First-principles data

Pt2PdCo2 [C2/m] was studied in r2SCAN meta-GGA, where its net magnetic moment μ equals 1.02 μB/atom.
PdRb2H6 [Fm-3m] (biaxial ε∥ = -1%, (001) plane) was studied in GGA-PBEsol, where its E(ε) − E(0) equals 0.285 meV atom⁻¹ and its avg. in-plane stress (+ = tension) equals -0.268 GPa.
Within rev-vdW-DF2, Mo2NbS3Se3 [P3m1] is found to have a V/N of 19.5 Å³/atom.
Within GGA-PBEsol, CsHBr2 [I4/mcm] (+1.5% shear strain between [110] and [001]) (remark: doubtful) is found to have a hole effective mass mh* harmonically averaged over directions of 1.100 m_0.
Pt2CoNiAl6 [Pm] (+4.5% biaxial strain in the (001) plane, other dimensions held) was studied in WC, where its DOS within ~0.2 eV of EF equals 0.338 states/eV per atom.
Within PET-OMat-S (machine-learned potential), Rh5CrV2 [Amm2] (Amm2 chemical order, 50% hetero-pairs) is found to have a V/N of 13.6 Å³/atom.
MnMg3O4 [Pmmm] (biaxial ε∥ = +1.6%, (010) plane) was studied in DFT-LDA, where its max. atomic spin moment ms equals 4.053 μ_B, its E_MAE (easy axis > 0) equals 0.012 meV atom⁻¹, its uniaxial magnetocrystalline anisotropy constant Ku (positive for easy axis) equals 0.210 MJ/m³, its orbital moment m_orb of the most strongly magnetic element equals 0.003 μ_B, its E(ε) − E(0) equals 4.411 meV atom⁻¹ and its avg. in-plane stress (+ = tension) equals 4.562 GPa.
Be3Cd2S3Se2 [Imm2] was studied in GGA-PBEsol, where its V/N equals 19.1 Å³/atom.
Within GGA-PBEsol, BiSO [I4/mmm] is found to have a V/N of 18.5 Å³/atom.
Ni5USi3 [P4/mmm] was studied in HSE03, where its DOS within ~0.2 eV of EF equals 0.406 states/eV per atom, its spin polarization ratio near the Fermi energy equals -0.28 % and its max. atomic spin moment ms equals 1.992 μ_B.
Cu2SrO2 [I41/amd] (biaxial ε∥ = -2%, (100) plane) was studied in r2SCAN meta-GGA, where its electron effective mass equals 0.35 m_0.
Ge2H12B2N2 [P21/c] (at 2 GPa) was studied in rVV10, where its V/N equals 8.6 Å³/atom.
Within v2-sregTM, RhMgCa2O6 [R-3] (in the Sr2MgRhO6 lattice) is found to have a net magnetic moment μ of 0.29 μB/atom.
Within N12-SX, TiK2N2 [P-3m1] is found to have a computed energy gap of 0.00 eV.
SnFe2BaO6 [P4/mmm] was studied in MACE-MPA-0 (machine-learned potential), where its elastic stiffness c44 equals 44.00 GPa and its polycrystalline Poisson's ratio ν (Hill average) equals 0.387.
Within r2SCAN+rVV10, BaCaMnO4 [I4mm] is found to have a max. atomic spin moment ms of 2.543 μ_B.
Within r2SCAN meta-GGA, Ti4InC2O [P-6m2] is found to have a mass per unit volume of 5.789 g cm⁻³, an average nearest-neighbor distance of 2.234 Å, a unit-cell edge length a of 3.058 Å, a lattice parameter c of 12.27 Å and an average nearest-neighbor distance at the 12-coordinate In site of 3.034 Å.
Within GGA-PBEsol, Pd6FeHf [P4/mmm] is found to have a unit-cell edge length a of 3.896 Å, a lattice parameter c of 7.774 Å, a mass per unit volume of 12.29 g cm⁻³, an average nearest-neighbor distance of 2.726 Å, a shortest Hf nearest-neighbour distance of 2.755 Å and a longest Hf bond length in the first coordination shell of 2.787 Å.
Y3Al2 [P4/mmm] (6 GPa) was studied in GGA-PBEsol, where its V/N equals 22.4 Å³/atom.
Within revTPSS, AlNi6Se2 [I4mm] (remark: doubtful: the average over energy may be far from the value at the Fermi level itself, and can even change the other way) is found to have a DOS within ~0.2 eV of EF of 0.632 states/eV per atom.
Mg3BaO4 [Cmmm] was studied in vdW-DF2, where its hole effective mass mh* harmonically averaged over directions equals 1.132 m_0.
MgZr2Pt4Zn [R3m] (R3m order with 50% unlike pairs) was studied in SevenNet-0 (machine-learned potential), where its ΔE relative to the R-3m ordered structure (100% unlike pairs) equals 50.88 meV atom⁻¹.
Within HSE06 hybrid DFT, CdCs2AsH [P21/m] is found to have a computed lowest direct bandgap of 2.134 eV and a 50th-percentile optical transition energy of 4.295 eV.
Within r2SCAN meta-GGA, ilmenite-type MgGeO3 [R-3] ([0001] axis strained uniaxially by -1%) is found to have a hole effective mass mh* harmonically averaged over directions of 2.110 m_0, an E(ε) − E(0) of 1.006 meV atom⁻¹ and a uniaxial stress (tension positive) of -2.947 GPa.